Calculated properties

Task: estimate the r2SCAN, harmonic result for Er2Hf2O7 (space group Fd-3m) (element: Er, at: L).
Answer: softest optical mode frequency at the Γ point (r2SCAN, negative for an unstable mode) 29 cm^-1, largest vibrational wavenumber at the Brillouin-zone centre (r2SCAN, LO shift omitted) 808 cm^-1, lowest cell-doubling phonon frequency (r2SCAN, negative if imaginary) 30 cm^-1, frequency of the most unstable phonon mode from r2SCAN (negative, or 0 if all modes are stable) 0 cm^-1, highest phonon frequency calculated with r2SCAN 814 cm^-1 and first moment of the normalized r2SCAN phonon density of states 320 cm^-1

Q: What does r2SCAN, harmonic give for NaGaSnS₄ (space group No. 82)?
A: The softest optical mode frequency at the Γ point (r2SCAN, negative for an unstable mode) is 85 cm^-1, the largest vibrational wavenumber at the Brillouin-zone centre (r2SCAN, LO shift omitted) is 369 cm^-1, the lowest cell-doubling phonon frequency (r2SCAN, negative if imaginary) is 13 cm^-1, the frequency of the most unstable phonon mode from r2SCAN (negative, or 0 if all modes are stable) is 0 cm^-1, the highest phonon frequency calculated with r2SCAN is 396 cm^-1 and the first moment of the normalized r2SCAN phonon density of states is 201 cm^-1.

Q: What does r2SCAN, harmonic give for TaNb₄Se₂S₂ (space group No. 12)?
A: The softest optical mode frequency at the Γ point (r2SCAN, negative for an unstable mode) is 113 cm^-1, the largest vibrational wavenumber at the Brillouin-zone centre (r2SCAN, LO shift omitted) is 352 cm^-1, the lowest cell-doubling phonon frequency (r2SCAN, negative if imaginary) is -20 cm^-1, the frequency of the most unstable phonon mode from r2SCAN (negative, or 0 if all modes are stable) is -28 cm^-1 and the highest phonon frequency calculated with r2SCAN is 357 cm^-1.

Task: estimate the r2SCAN, harmonic result for Ruddlesden-Popper Ba2ZrO4 (space group I4/mmm).
Answer: softest optical mode frequency at the Γ point (r2SCAN, negative for an unstable mode) 83 cm^-1, largest vibrational wavenumber at the Brillouin-zone centre (r2SCAN, LO shift omitted) 533 cm^-1, lowest cell-doubling phonon frequency (r2SCAN, negative if imaginary) 46 cm^-1, frequency of the most unstable phonon mode from r2SCAN (negative, or 0 if all modes are stable) 0 cm^-1, highest phonon frequency calculated with r2SCAN 777 cm^-1 and first moment of the normalized r2SCAN phonon density of states 252 cm^-1

Task: estimate the r2SCAN, harmonic result for Cu₂HgGeSeS₃ (space group No. 8).
Answer: softest optical mode frequency at the Γ point (r2SCAN, negative for an unstable mode) 39 cm^-1, largest vibrational wavenumber at the Brillouin-zone centre (r2SCAN, LO shift omitted) 361 cm^-1, lowest cell-doubling phonon frequency (r2SCAN, negative if imaginary) 32 cm^-1, frequency of the most unstable phonon mode from r2SCAN (negative, or 0 if all modes are stable) 0 cm^-1, highest phonon frequency calculated with r2SCAN 372 cm^-1 and first moment of the normalized r2SCAN phonon density of states 177 cm^-1

Task: estimate the r2SCAN, harmonic result for Mg₃Ga (space group No. 221).
Answer: softest optical mode frequency at the Γ point (r2SCAN, negative for an unstable mode) 138 cm^-1, largest vibrational wavenumber at the Brillouin-zone centre (r2SCAN, LO shift omitted) 285 cm^-1, lowest cell-doubling phonon frequency (r2SCAN, negative if imaginary) 40 cm^-1, frequency of the most unstable phonon mode from r2SCAN (negative, or 0 if all modes are stable) 0 cm^-1, highest phonon frequency calculated with r2SCAN 324 cm^-1 and first moment of the normalized r2SCAN phonon density of states 168 cm^-1

Task: estimate the r2SCAN, harmonic result for HfCu₂ (space group No. 191).
Answer: softest optical mode frequency at the Γ point (r2SCAN, negative for an unstable mode) 121 cm^-1, largest vibrational wavenumber at the Brillouin-zone centre (r2SCAN, LO shift omitted) 241 cm^-1, lowest cell-doubling phonon frequency (r2SCAN, negative if imaginary) -21 cm^-1, frequency of the most unstable phonon mode from r2SCAN (negative, or 0 if all modes are stable) -21 cm^-1 and highest phonon frequency calculated with r2SCAN 253 cm^-1

Task: estimate the r2SCAN, harmonic result for HgGa₄Sb₄Te (space group No. 160).
Answer: softest optical mode frequency at the Γ point (r2SCAN, negative for an unstable mode) 21 cm^-1, largest vibrational wavenumber at the Brillouin-zone centre (r2SCAN, LO shift omitted) 222 cm^-1, lowest cell-doubling phonon frequency (r2SCAN, negative if imaginary) 13 cm^-1, frequency of the most unstable phonon mode from r2SCAN (negative, or 0 if all modes are stable) 0 cm^-1, highest phonon frequency calculated with r2SCAN 226 cm^-1 and first moment of the normalized r2SCAN phonon density of states 132 cm^-1

Task: estimate the r2SCAN, harmonic result for CaSn₃ (space group No. 221).
Answer: softest optical mode frequency at the Γ point (r2SCAN, negative for an unstable mode) -50 cm^-1, largest vibrational wavenumber at the Brillouin-zone centre (r2SCAN, LO shift omitted) 181 cm^-1, lowest cell-doubling phonon frequency (r2SCAN, negative if imaginary) 40 cm^-1, frequency of the most unstable phonon mode from r2SCAN (negative, or 0 if all modes are stable) -50 cm^-1 and highest phonon frequency calculated with r2SCAN 184 cm^-1

Task: estimate the r2SCAN, harmonic result for ScTiRu₂ (space group No. 225).
Answer: softest optical mode frequency at the Γ point (r2SCAN, negative for an unstable mode) 193 cm^-1, largest vibrational wavenumber at the Brillouin-zone centre (r2SCAN, LO shift omitted) 285 cm^-1, lowest cell-doubling phonon frequency (r2SCAN, negative if imaginary) 139 cm^-1, frequency of the most unstable phonon mode from r2SCAN (negative, or 0 if all modes are stable) 0 cm^-1, highest phonon frequency calculated with r2SCAN 346 cm^-1 and first moment of the normalized r2SCAN phonon density of states 199 cm^-1

Q: What does r2SCAN, harmonic give for Sr3V2O8 (space group R-3m)?
A: The softest optical mode frequency at the Γ point (r2SCAN, negative for an unstable mode) is -67 cm^-1, the largest vibrational wavenumber at the Brillouin-zone centre (r2SCAN, LO shift omitted) is 900 cm^-1, the lowest cell-doubling phonon frequency (r2SCAN, negative if imaginary) is -66 cm^-1, the frequency of the most unstable phonon mode from r2SCAN (negative, or 0 if all modes are stable) is -67 cm^-1 and the highest phonon frequency calculated with r2SCAN is 973 cm^-1.

Q: What does harmonic phonons (r2SCAN, with PBEsol+U's Born charges) give for Cs₂NiCl₅ (space group No. 123)?
A: The softest optical mode frequency at the Γ point (r2SCAN, negative for an unstable mode) is 51 cm^-1, the largest vibrational wavenumber at the Brillouin-zone centre (r2SCAN, LO shift omitted) is 342 cm^-1, the lowest cell-doubling phonon frequency (r2SCAN, negative if imaginary) is 12 cm^-1, the frequency of the most unstable phonon mode from r2SCAN (negative, or 0 if all modes are stable) is 0 cm^-1, the highest phonon frequency calculated with r2SCAN is 352 cm^-1 and the first moment of the normalized r2SCAN phonon density of states is 142 cm^-1.

Task: estimate the r2SCAN, harmonic result for cubic pyrochlore calcium pyrotantalate.
Answer: softest optical mode frequency at the Γ point (r2SCAN, negative for an unstable mode) 53 cm^-1, largest vibrational wavenumber at the Brillouin-zone centre (r2SCAN, LO shift omitted) 911 cm^-1, lowest cell-doubling phonon frequency (r2SCAN, negative if imaginary) 51 cm^-1, frequency of the most unstable phonon mode from r2SCAN (negative, or 0 if all modes are stable) 0 cm^-1, highest phonon frequency calculated with r2SCAN 918 cm^-1 and first moment of the normalized r2SCAN phonon density of states 340 cm^-1

Task: estimate the r2SCAN, harmonic result for Ti5Re4Al (space group P4/mmm).
Answer: softest optical mode frequency at the Γ point (r2SCAN, negative for an unstable mode) 58 cm^-1, largest vibrational wavenumber at the Brillouin-zone centre (r2SCAN, LO shift omitted) 361 cm^-1, lowest cell-doubling phonon frequency (r2SCAN, negative if imaginary) 28 cm^-1, frequency of the most unstable phonon mode from r2SCAN (negative, or 0 if all modes are stable) 0 cm^-1, highest phonon frequency calculated with r2SCAN 384 cm^-1 and first moment of the normalized r2SCAN phonon density of states 210 cm^-1

Task: estimate the r2SCAN, harmonic result for La₂NiZn (space group No. 11).
Answer: softest optical mode frequency at the Γ point (r2SCAN, negative for an unstable mode) 49 cm^-1, largest vibrational wavenumber at the Brillouin-zone centre (r2SCAN, LO shift omitted) 167 cm^-1, lowest cell-doubling phonon frequency (r2SCAN, negative if imaginary) 20 cm^-1, frequency of the most unstable phonon mode from r2SCAN (negative, or 0 if all modes are stable) 0 cm^-1, highest phonon frequency calculated with r2SCAN 173 cm^-1 and first moment of the normalized r2SCAN phonon density of states 101 cm^-1

Task: estimate the r2SCAN, harmonic result for Rb₂InGe₄As₇ (space group No. 8).
Answer: softest optical mode frequency at the Γ point (r2SCAN, negative for an unstable mode) 34 cm^-1, largest vibrational wavenumber at the Brillouin-zone centre (r2SCAN, LO shift omitted) 286 cm^-1, lowest cell-doubling phonon frequency (r2SCAN, negative if imaginary) 18 cm^-1, frequency of the most unstable phonon mode from r2SCAN (negative, or 0 if all modes are stable) 0 cm^-1, highest phonon frequency calculated with r2SCAN 286 cm^-1 and first moment of the normalized r2SCAN phonon density of states 146 cm^-1

Task: estimate the r2SCAN, harmonic result for Zr₂NiSi (space group No. 11).
Answer: softest optical mode frequency at the Γ point (r2SCAN, negative for an unstable mode) 108 cm^-1, largest vibrational wavenumber at the Brillouin-zone centre (r2SCAN, LO shift omitted) 350 cm^-1, lowest cell-doubling phonon frequency (r2SCAN, negative if imaginary) 66 cm^-1, frequency of the most unstable phonon mode from r2SCAN (negative, or 0 if all modes are stable) 0 cm^-1, highest phonon frequency calculated with r2SCAN 353 cm^-1 and first moment of the normalized r2SCAN phonon density of states 192 cm^-1

Task: estimate the r2SCAN, harmonic result for Ga₂GeO₅ (space group No. 58).
Answer: softest optical mode frequency at the Γ point (r2SCAN, negative for an unstable mode) 23 cm^-1, largest vibrational wavenumber at the Brillouin-zone centre (r2SCAN, LO shift omitted) 948 cm^-1, lowest cell-doubling phonon frequency (r2SCAN, negative if imaginary) 48 cm^-1, frequency of the most unstable phonon mode from r2SCAN (negative, or 0 if all modes are stable) 0 cm^-1, highest phonon frequency calculated with r2SCAN 948 cm^-1 and first moment of the normalized r2SCAN phonon density of states 406 cm^-1

Q: What does r2SCAN, harmonic give for Mg3BN3 (space group P63/mmc)?
A: The softest optical mode frequency at the Γ point (r2SCAN, negative for an unstable mode) is 52 cm^-1, the largest vibrational wavenumber at the Brillouin-zone centre (r2SCAN, LO shift omitted) is 1848 cm^-1, the lowest cell-doubling phonon frequency (r2SCAN, negative if imaginary) is 28 cm^-1, the frequency of the most unstable phonon mode from r2SCAN (negative, or 0 if all modes are stable) is -67 cm^-1 and the highest phonon frequency calculated with r2SCAN is 1848 cm^-1.

Q: What does r2SCAN, harmonic give for Sc3AlO6 (space group R-3)?
A: The softest optical mode frequency at the Γ point (r2SCAN, negative for an unstable mode) is 175 cm^-1, the largest vibrational wavenumber at the Brillouin-zone centre (r2SCAN, LO shift omitted) is 708 cm^-1, the lowest cell-doubling phonon frequency (r2SCAN, negative if imaginary) is 120 cm^-1, the frequency of the most unstable phonon mode from r2SCAN (negative, or 0 if all modes are stable) is 0 cm^-1, the highest phonon frequency calculated with r2SCAN is 762 cm^-1 and the first moment of the normalized r2SCAN phonon density of states is 407 cm^-1.

Task: estimate the r2SCAN, harmonic result for ScNbP (space group No. 62).
Answer: softest optical mode frequency at the Γ point (r2SCAN, negative for an unstable mode) 131 cm^-1, largest vibrational wavenumber at the Brillouin-zone centre (r2SCAN, LO shift omitted) 379 cm^-1, lowest cell-doubling phonon frequency (r2SCAN, negative if imaginary) 74 cm^-1, frequency of the most unstable phonon mode from r2SCAN (negative, or 0 if all modes are stable) 0 cm^-1, highest phonon frequency calculated with r2SCAN 379 cm^-1 and first moment of the normalized r2SCAN phonon density of states 241 cm^-1

Task: estimate the r2SCAN, harmonic result for MgBe₂Te₃ (space group No. 9).
Answer: softest optical mode frequency at the Γ point (r2SCAN, negative for an unstable mode) 59 cm^-1, largest vibrational wavenumber at the Brillouin-zone centre (r2SCAN, LO shift omitted) 453 cm^-1, lowest cell-doubling phonon frequency (r2SCAN, negative if imaginary) 44 cm^-1, frequency of the most unstable phonon mode from r2SCAN (negative, or 0 if all modes are stable) 0 cm^-1, highest phonon frequency calculated with r2SCAN 482 cm^-1 and first moment of the normalized r2SCAN phonon density of states 230 cm^-1

Q: What does r2SCAN+rVV10, harmonic give for Bi₄GeTe₇ (space group No. 164)?
A: The softest optical mode frequency at the Γ point (r2SCAN, negative for an unstable mode) is 11 cm^-1, the largest vibrational wavenumber at the Brillouin-zone centre (r2SCAN, LO shift omitted) is 152 cm^-1, the lowest cell-doubling phonon frequency (r2SCAN, negative if imaginary) is 8 cm^-1, the frequency of the most unstable phonon mode from r2SCAN (negative, or 0 if all modes are stable) is 0 cm^-1, the highest phonon frequency calculated with r2SCAN is 153 cm^-1 and the first moment of the normalized r2SCAN phonon density of states is 83 cm^-1.

Task: estimate the r2SCAN, harmonic result for BeZnSi₂As₄ (space group No. 82).
Answer: softest optical mode frequency at the Γ point (r2SCAN, negative for an unstable mode) 102 cm^-1, largest vibrational wavenumber at the Brillouin-zone centre (r2SCAN, LO shift omitted) 509 cm^-1, lowest cell-doubling phonon frequency (r2SCAN, negative if imaginary) 73 cm^-1, frequency of the most unstable phonon mode from r2SCAN (negative, or 0 if all modes are stable) 0 cm^-1, highest phonon frequency calculated with r2SCAN 516 cm^-1 and first moment of the normalized r2SCAN phonon density of states 257 cm^-1